Calculated properties

formula & space group & system & functional & remark & ΔH$_{f}$ [eV/atom] \\
\hline
Cr5NiS8 & P2/m & - & r²SCAN & - & -0.93 \\
Ru$_{2}$La$_{3}$Si$_{3}$ & C2/m, monoclinic & - & PET-OMat-S (machine-learned potential) & - & -0.57 \\
Co$_{7}$Ti & Fm$\bar{3}$m, cubic & - & PBEsol & - & -0.08 \\
Al$_{5}$Ir$_{2}$NiCo$_{2}$ & P1, triclinic & P1 configuration & PBEsol & - & -0.74 \\
In$_{5}$NiY$_{3}$ & P$\bar{6}$2m, hexagonal & - & LDA & doubtful: it includes the strain energy of another functional's geometry & -0.60 \\
Mg4PdPt2 & R-3m & - & HSE06 & - & -0.84 \\
KCsH$_{2}$Br$_{4}$ & I422, tetragonal & - & PET-MAD-S 1.6 (machine-learned potential) & - & -1.25 \\
Cs$_{2}$N$_{3}$Br & P4/mbm, tetragonal & - & r²SCAN & - & -0.87 \\
CsLi2Br3 & P-4m2 & - & AM05 & - & -1.77 \\
B$_{2}$Al$_{5}$P$_{7}$ & R3m, rhombohedral & - & LDA & doubtful: it includes the strain energy of another functional's geometry & -0.35 \\
AuIn2Bi & R3m & - & SevenNet-0 (machine-learned potential) & - & -0.09 \\
Au$_{2}$SnF$_{8}$ & P$\bar{1}$, triclinic & - & SevenNet-l3i5+D3(BJ) (machine-learned potential) & - & -1.57 \\
Lu$_{3}$CP & Cmcm, orthorhombic & - & r²SCAN & - & -0.98 \\
LiLuNiGe & F-43m & - & r²SCAN & - & -0.58 \\
Mn5HgSe3Te3 & P3m1 & - & HSE06 & doubtful: it includes the strain energy of another functional's geometry & -0.73 \\
In2B2PAsSb2 & Amm2 & - & PBEsol & - & 0.24 \\
Zn$_{2}$SeTe & R3m, rhombohedral & ordered, space group R3m, 38% unlike pairs & HSE06 & - & -0.71 \\
SrBaO$_{2}$ & P4/mmm, tetragonal & - & HSE06 & - & -2.61 \\
NiLaGeN & P4/nmm, tetragonal & - & PBEsol & - & -0.95 \\
Lu2AsBi & P4/nmm & - & MACE-MPA-0 (machine-learned potential) & - & -0.69 \\
BiInTa$_{6}$ & Pm$\bar{3}$, cubic & - & PET-MAD-S 1.6 (machine-learned potential) & - & 0.08 \\
CoFe$_{3}$Si$_{4}$ & R3, rhombohedral & - & HSE06 & doubtful: it includes the strain energy of another functional's geometry & -0.16 \\
GaIn$_{5}$As$_{4}$Sb$_{2}$ & Pmm2, orthorhombic & - & PBEsol & - & -0.14 \\
Al$_{4}$CuGdGe$_{2}$ & R$\bar{3}$m, rhombohedral & - & SevenNet-l3i5 (machine-learned potential) & - & -0.38 \\